Calculated properties

- NH$_{2}$/NH-terminated β-Si$_{3}$N$_{4}$(0001) (6.0 NH$_{2}$/nm², 6.0 NH/nm²), etch step (*N)2SiF2 + MeOH(g) → (*N)SiF2(OCH3) + *NH (MeOH breaking the Si-N back bond; once the site has reacted with 1 HF; the site also has a dative bond to *NH2), 1.50 nm² cell: r2SCAN+rVV10 (remark: charges from the smooth valence density) transition-state Bader charge q of the reacting nitrogen atom -2.21 e, transition-state Bader charge q of the reacting silicon atom 3.19 e, transition-state Bader charge q of the reacting oxygen atom -1.37 e, transition-state Bader charge q of the reacting hydrogen atom 0.68 e